Computed values

formula & space group & method & result \\
\hline
Hf$_{6}$NiAl$_{2}$ & No. 189 & DFT (r2SCAN) & number of 5d electrons per hafnium atom in filled states 3.0; hafnium 5d band centre (filled states only, Fermi level at zero) -1.65 eV; number of 3d electrons per nickel atom in filled states 8.7; nickel 3d band centre (filled states only, Fermi level at zero) -2.73 eV; number of 3p electrons per aluminum atom in filled states 2.4; aluminum 3p band centre (filled states only, Fermi level at zero) -2.27 eV \\
K$_{2}$PbCu(NO$_{2}$)$_{6}$ & No. 69 & r2SCAN+U & number of 3p electrons per potassium atom in filled states 6.0; K 3p-band center vs. VBM (occupied states) -13.45 eV; number of 6s electrons per lead atom in filled states 2.0; Pb 6s-band center vs. VBM (occupied states) -6.14 eV; number of 6p electrons per lead atom in filled states 1.0; Pb 6p-band center vs. VBM (occupied states) -3.07 eV \\
Zr$_{6}$InC & No. 148 & DFT (r2SCAN) & number of 2p electrons per carbon atom in filled states 3.3; carbon 2p band centre (filled states only, Fermi level at zero) -3.50 eV \\
RbInCr$_{2}$O$_{8}$ & No. 12 & DFT (r2SCAN) & number of 3d electrons per chromium atom in filled states 3.9; Cr 3d-band center vs. VBM (occupied states) -3.45 eV; number of 2p electrons per oxygen atom in filled states 4.7; O 2p-band center vs. VBM (occupied states) -1.90 eV \\
LiLaPdSn & F-43m & DFT (r2SCAN) & number of 5s electrons per tin atom in filled states 1.4; Sn 5s-band center vs. VBM (occupied states) -7.34 eV; number of 5p electrons per tin atom in filled states 3.2; Sn 5p-band center vs. VBM (occupied states) -2.03 eV \\
Ag$_{2}$TeSe$_{2}$ & No. 12 & r2SCAN+rVV10 & number of 4d electrons per silver atom in filled states 9.8; silver 4d band centre (filled states only, Fermi level at zero) -4.39 eV; number of 5s electrons per tellurium atom in filled states 2.0; tellurium 5s band centre (filled states only, Fermi level at zero) -11.07 eV; number of 5p electrons per tellurium atom in filled states 3.8; tellurium 5p band centre (filled states only, Fermi level at zero) -3.07 eV \\
Ca$_{2}$GaTaO$_{6}$ & No. 12 & DFT (r2SCAN) & number of 2p electrons per oxygen atom in filled states 5.1; O 2p-band center vs. VBM (occupied states) -1.97 eV \\
Ti$_{9}$SnO$_{20}$ & No. 12 & DFT (r2SCAN) & number of 3d electrons per titanium atom in filled states 1.9; Ti 3d-band center vs. VBM (occupied states) -3.67 eV; number of 5s electrons per tin atom in filled states 0.6; Sn 5s-band center vs. VBM (occupied states) -6.89 eV; number of 5p electrons per tin atom in filled states 0.8; Sn 5p-band center vs. VBM (occupied states) -4.50 eV \\
CdUO$_{2}$(TeO$_{3}$)$_{2}$ & No. 12 & r2SCAN+rVV10 & number of 5s electrons per tellurium atom in filled states 1.4; Te 5s-band center vs. VBM (occupied states) -7.95 eV; number of 5p electrons per tellurium atom in filled states 1.9; Te 5p-band center vs. VBM (occupied states) -4.01 eV; number of 2p electrons per oxygen atom in filled states 4.8; O 2p-band center vs. VBM (occupied states) -2.59 eV \\
Sc$_{2}$PtGe$_{2}$ & No. 127 & DFT (r2SCAN) & number of 4p electrons per germanium atom in filled states 3.1; germanium 4p band centre (filled states only, Fermi level at zero) -3.79 eV \\
NaCe(CO3)2 & Pmc21 & r2SCAN+U & number of 5d electrons per cerium atom in filled states 1.1; Ce 5d-band center vs. VBM (occupied states) -5.56 eV; number of 4f electrons per cerium atom in filled states 1.2; Ce 4f-band center vs. VBM (occupied states) -0.21 eV; number of 2p electrons per carbon atom in filled states 1.4; C 2p-band center vs. VBM (occupied states) -7.78 eV \\
TiCoIrZn & No. 216 & DFT (r2SCAN) & number of 3d electrons per zinc atom in filled states 9.9; zinc 3d band centre (filled states only, Fermi level at zero) -7.09 eV \\
CsY(CO$_{3}$)$_{2}$ & No. 15 & DFT (r2SCAN) & number of 5p electrons per cesium atom in filled states 6.0; Cs 5p-band center vs. VBM (occupied states) -6.04 eV; number of 4d electrons per yttrium atom in filled states 1.1; Y 4d-band center vs. VBM (occupied states) -3.93 eV; number of 2p electrons per carbon atom in filled states 1.4; C 2p-band center vs. VBM (occupied states) -5.92 eV \\
LaAg$_{2}$Zn & No. 225 & DFT (r2SCAN) & number of 3d electrons per zinc atom in filled states 10; zinc 3d band centre (filled states only, Fermi level at zero) -7.13 eV \\
YFe$_{2}$Al$_{9}$ & No. 141 & DFT (r2SCAN) & number of 4d electrons per yttrium atom in filled states 2.1; yttrium 4d band centre (filled states only, Fermi level at zero) -2.51 eV; number of 3d electrons per iron atom in filled states 7.1; iron 3d band centre (filled states only, Fermi level at zero) -1.80 eV; number of 3p electrons per aluminum atom in filled states 2.2; aluminum 3p band centre (filled states only, Fermi level at zero) -4.19 eV \\
Y2AsO & Pmmn & DFT (r2SCAN) & number of 2p electrons per oxygen atom in filled states 4.9; oxygen 2p band centre (filled states only, Fermi level at zero) -5.67 eV \\